r2SCAN+rVV10 with HSE06 band edges run on P2_1/m HfTe3(10-1)/Fd-3m La2Zr2O7(110) interface (remark: this method failed a lab check: a barrier's change between two metals on one substrate) finished: electron barrier = 1.77 eV, hole barrier = 3.78 eV
r2SCAN with HSE06 band edges run on Gd/ZnS(110) (remark: this method failed a lab check: a barrier's change between two contacts on one III–V crystal; this method failed a lab check: a barrier's change between two nitrides or other such compounds on Si or Ge; 4f levels left out) finished: electron barrier = 0.652 eV, hole barrier = 2.71 eV
r2SCAN+rVV10 with HSE06 band edges run on Nb(110)–TiO2-terminated BaTiO3(001) interface finished: electron barrier = 0.0845 eV
r2SCAN+rVV10 with HSE06 band edges run on P4/mmm TiAlN2(001) [rock salt (100)]/Fm-3m LiF(100) interface, coincidence cell 2 (remark: this method failed a lab check: a barrier's change between two metals on one substrate) finished: electron barrier = 3.81 eV, hole barrier = 8.04 eV
r2SCAN+rVV10 with HSE06 band edges run on Pm-3m Ti3AlN(100)/Fm-3m LiF(100) interface (remark: this method failed a lab check: a barrier's change between two metals on one substrate) finished: electron barrier = 4.26 eV, hole barrier = 7.58 eV
r2SCAN+rVV10 with HSE06 band edges run on Fm-3m Al(111) on P-3m1 MgCl2(0001) (remark: this method failed a lab check: a barrier's change between two metals on one substrate) finished: electron barrier = 1.89 eV, hole barrier = 5.12 eV
r2SCAN+rVV10 with HSE06 band edges run on Pm-3m MgAu(100) on Fm-3m MgO(100) (remark: this method failed a lab check: a barrier's change between two metals on one substrate) finished: electron barrier = 4.09 eV, hole barrier = 2.61 eV
r2SCAN+rVV10 with HSE06 band edges run on ML PtSe2/Tl(10-10) (remark: this method failed a lab check: a barrier's change between two contacts, against spectra) finished: electron barrier = 0.603 eV, hole barrier = 1.14 eV
r2SCAN+rVV10 with HSE06 band edges run on R-3m PtCoO2(01-12)/F-43m BAs(110) interface (remark: this method failed a lab check: a barrier's change between two metals on one substrate) finished: electron barrier = 1.25 eV, hole barrier = 0.506 eV
r2SCAN+rVV10 with HSE06 band edges run on Pm-3m PdCu3(111)/R-3m B6O(10-11) interface (remark: this method failed a lab check: a barrier's change between two metals on one substrate) finished: electron barrier = 1.75 eV, hole barrier = 1.06 eV
r2SCAN with HSE06 band edges run on AuGa2/Cd2SeTe(001) (remark: this method failed a lab check: a barrier's change between two contacts on one III–V crystal; this method failed a lab check: a barrier's change between two nitrides or other such compounds on Si or Ge) finished: electron barrier = 0.0724 eV, hole barrier = 1.02 eV
r2SCAN+rVV10 with HSE06 band edges run on ML MoSSe (S side down)/NbS2 (remark: this method failed a lab check: a barrier's change between two contacts, against spectra) finished: electron barrier = 1.51 eV, hole barrier = 0.440 eV
r2SCAN+rVV10 with HSE06 band edges run on P42/mnm IrO2(110) on P42/mnm ZnSb2O6(100), fit 3 (remark: this method failed a lab check: a barrier's change between two metals on one substrate) finished: electron barrier = 0.283 eV, hole barrier = 2.53 eV
r2SCAN+rVV10 with HSE06 band edges run on I4/mcm W5Si3(110) on Fd-3m C(110) (remark: this method failed a lab check: a barrier's change between two metals on one substrate) finished: electron barrier = 4.29 eV, hole barrier = 1.01 eV
r2SCAN+rVV10 with HSE06 band edges run on P6_3/mmc Cd(0001)/Fm-3m CdF2(111) interface (remark: this method failed a lab check: a barrier's change between two metals on one substrate) finished: electron barrier = 0.226 eV, hole barrier = 5.00 eV
r2SCAN+rVV10 with HSE06 band edges run on P6_3/mmc Ti2GaC(0001)/P-31m CaSb2O6(10-11) interface (remark: this method failed a lab check: a barrier's change between two metals on one substrate) finished: electron barrier = 0.628 eV, hole barrier = 4.18 eV
r2SCAN+rVV10 with HSE06 band edges run on Fm-3m Au(111)/Pmc2_1 AlGaN2(010) [wurtzite (10-10)] interface (remark: this method failed a lab check: a barrier's change between two metals on one substrate) finished: electron barrier = 2.28 eV, hole barrier = 2.11 eV
r2SCAN+rVV10 with HSE06 band edges run on Mo(110) on TiO2(110) (brookite structure) finished: electron barrier = 0.373 eV
r2SCAN+rVV10 with HSE06 band edges run on P-6m2 LiPd(10-11)/P6_3mc GaN(10-10) interface (remark: this method failed a lab check: a barrier's change between two metals on one substrate) finished: electron barrier = 1.12 eV, hole barrier = 2.08 eV
r2SCAN+rVV10 with HSE06 band edges run on R-3m Bi4Se3(0001) on P42/mnm SnO2(101), fit 2 (remark: this method failed a lab check: a barrier's change between two metals on one substrate) finished: electron barrier = 0.000221 eV, hole barrier = 2.85 eV
r2SCAN with HSE06 band edges run on ErSi on BAs(110) (remark: this method failed a lab check: a barrier's change between two contacts on one III–V crystal; this method failed a lab check: a barrier's change between two nitrides or other such compounds on Si or Ge; 4f levels left out) finished: electron barrier = 1.45 eV, hole barrier = 0.314 eV
r2SCAN with HSE06 band edges run on Y/CdTe(110) (remark: this method failed a lab check: a barrier's change between two contacts on one III–V crystal; this method failed a lab check: a barrier's change between two nitrides or other such compounds on Si or Ge) finished: electron barrier = -0.0952 eV, hole barrier = 1.34 eV
r2SCAN with HSE06 band edges run on Au/CdSe(10-10) (remark: this method failed a lab check: a barrier's change between two contacts on one III–V crystal; this method failed a lab check: a barrier's change between two nitrides or other such compounds on Si or Ge) finished: electron barrier = 0.412 eV, hole barrier = 1.00 eV [experiment: Au on CdSe: Schottky barrier for electrons = 0.49 eV (vacuum-cleaved, photoresponse)]
r2SCAN with HSE06 band edges run on TiSi/Si(110) finished: electron barrier = 0.407 eV, hole barrier = 0.712 eV